According to HSE06, CaIn2Pd4 (space group P4_2/mnm) has a density of states N(E) averaged over approximately EF ± 0.4 eV of 0.382 states/eV per atom. At the PBEsol level, HfN4Zr4 (space group I4/m) shows a density of states N(E) averaged over approximately EF ± 0.4 eV of 0.397 states/eV per atom. At the optPBE-vdW level, PoSe3 (space group Im-3m) (remark: doubtful: the k-mesh, or the interpolation on it, may be too coarse) shows a density of states N(E) averaged over approximately EF ± 0.4 eV of 0.496 states/eV per atom. According to LDA, a neutral Ga vacancy defect in GaMn4Ta (space group F-43m) (24-atom host supercell) has a density of states N(E) averaged over approximately EF ± 0.4 eV of 1.408 states/eV per atom, a spin polarisation near the Fermi level of 2.70 %, a total spin moment ms of the cell of 0.885 μ_B and a largest on-site spin moment of 0.283 μ_B. At the PBEsol level, a neutral Ir vacancy defect in In6IrSr (space group Pmma) (32-atom host supercell) shows a density of states N(E) averaged over approximately EF ± 0.4 eV of 0.384 states/eV per atom. According to r2SCAN-L, a neutral Si vacancy defect (5-fold site) in OsSi3Th (space group I4mm) (25-atom host supercell) has a density of states N(E) averaged over approximately EF ± 0.4 eV of 0.349 states/eV per atom. At the optPBE-vdW level, a neutral N vacancy defect (site 2 of 2) in N6ScTi5 (space group C2/m) (36-atom host supercell) shows a density of states N(E) averaged over approximately EF ± 0.4 eV of 0.403 states/eV per atom. According to r²SCAN, neutral O in an interstitial position in BiCu4P10 (space group R3m) (30-atom host supercell) has a density of states N(E) averaged over approximately EF ± 0.4 eV of 0.051 states/eV per atom. According to optPBE-vdW, Fe3Ni4Pd (space group Cmmm) has a density of states N(E) averaged over approximately EF ± 0.4 eV of 0.863 states/eV per atom, a spin polarisation near the Fermi level of -49.34 % and a largest on-site spin moment of 2.760 μ_B. At the HSE06 level, AsCuGeTe (space group R3m) shows a density of states N(E) averaged over approximately EF ± 0.4 eV of 0.198 states/eV per atom. At the MS2 level, Ta2TiNb3Pt2 (space group C2) shows a density of states N(E) averaged over approximately EF ± 0.4 eV of 0.830 states/eV per atom. According to r²SCAN, Ca5GaGe2 (space group I4/mcm) (remark: doubtful: the average over energy may be far from the value at the Fermi level itself, and can even change the other way) has a density of states N(E) averaged over approximately EF ± 0.4 eV of 0.597 states/eV per atom. At the r²SCAN level, a neutral Ca vacancy defect in CaGa2Pd4Y (space group P-6m2) (32-atom host supercell) shows a density of states N(E) averaged over approximately EF ± 0.4 eV of 0.459 states/eV per atom. According to rMS-RPBEl, Au9CuIn2 (space group P4/mmm) has a density of states N(E) averaged over approximately EF ± 0.4 eV of 0.324 states/eV per atom. At the HSE12s level, a neutral Ti vacancy defect (site 1 of 2) in HfN5Ti2Zr2 (space group I4mm) (50-atom host supercell) shows a density of states N(E) averaged over approximately EF ± 0.4 eV of 0.283 states/eV per atom. According to BEEF-vdW, 1T-niobium diselenide has a density of states N(E) averaged over approximately EF ± 0.4 eV of 0.558 states/eV per atom. At the PBEsol level, C7Mo3Nb2W2 (space group P3m1) shows a density of states N(E) averaged over approximately EF ± 0.4 eV of 0.363 states/eV per atom, a Hill shear modulus of 215.0 GPa, a Young's modulus E in the Hill approximation of 536.3 GPa, an elastic stiffness constant C11 of 595.1 GPa, an elastic stiffness constant C12 of 240.6 GPa and an elastic stiffness constant C13 of 166.8 GPa. According to HSE06, a Zr-for-Nb substitution in B4NbTi2 (space group Immm) (site fraction 1/5) has a density of states N(E) averaged over approximately EF ± 0.4 eV of 0.218 states/eV per atom. At the r²SCAN level, a vanadium-for-W substitution (site 1 of 5) in MoTaW5 (space group Fmm2) (doped with 20% vanadium) shows a density of states N(E) averaged over approximately EF ± 0.4 eV of 0.538 states/eV per atom. According to PBEsol, La6In2O (space group Fm-3m) has a density of states N(E) averaged over approximately EF ± 0.4 eV of 1.117 states/eV per atom. At the r²SCAN level, Mn3Sc2Zn4 (space group Fmmm) shows a density of states N(E) averaged over approximately EF ± 0.4 eV of 0.593 states/eV per atom. According to PBEsol, a neutral Al vacancy defect in AlCa2Rh4Si3 (space group P-4m2) (40-atom host supercell) has a density of states N(E) averaged over approximately EF ± 0.4 eV of 0.403 states/eV per atom. According to r²SCAN, a neutral La vacancy defect (10-fold site) in BiGe5La8 (space group I-4) (28-atom host supercell) (remark: doubtful: the average over energy may be far from the value at the Fermi level itself, and can even change the other way) has a density of states N(E) averaged over approximately EF ± 0.4 eV of 0.495 states/eV per atom. According to r²SCAN, a S-for-O substitution in Br4OTlW (space group P-1) (site fraction 1/4) has a density of states N(E) averaged over approximately EF ± 0.4 eV of 0.456 states/eV per atom. At the SOGGA level, RuRh2NiAl4 (space group Amm2) shows a density of states N(E) averaged over approximately EF ± 0.4 eV of 0.309 states/eV per atom. At the optB88-vdW level, a neutral Al-on-Mg antisite in AlMgZr2 (space group P4/mmm) (36-atom host supercell) shows a density of states N(E) averaged over approximately EF ± 0.4 eV of 0.730 states/eV per atom. At the HSE06 level, a Pd-for-Ni substitution in Al3Co6Ni2Pt (space group P-1) (site fraction 1/4) shows a density of states N(E) averaged over approximately EF ± 0.4 eV of 0.238 states/eV per atom, a spin polarisation near the Fermi level of 2.73 %, a total spin moment ms of the cell of 22.67 μ_B and a largest on-site spin moment of 2.016 μ_B. According to PBEsol, a Hf-for-Cu substitution in rhombohedral CuLaO3 (site fraction 1/8) has a density of states N(E) averaged over approximately EF ± 0.4 eV of 0.268 states/eV per atom. At the r²SCAN level, a Sb-for-Te substitution (site 2 of 2) in Pt3Se4Te2 (space group R3) (site fraction 1/8) shows a density of states N(E) averaged over approximately EF ± 0.4 eV of 0.264 states/eV per atom. At the r2SCAN+rVV10 level, FeHf6Ni (space group C2/m) shows a density of states N(E) averaged over approximately EF ± 0.4 eV of 0.979 states/eV per atom. According to PBEsol, a B-for-C substitution (site 6 of 7) in C7Hf2Nb2Ta3 (space group I4mm) (doped with 14.3% boron) has a density of states N(E) averaged over approximately EF ± 0.4 eV of 0.315 states/eV per atom. At the r²SCAN level, Sn substituting for Nb (4-fold site) in Nb3Si2 (space group P4/mbm) (1 in 18) shows a density of states N(E) averaged over approximately EF ± 0.4 eV of 0.495 states/eV per atom.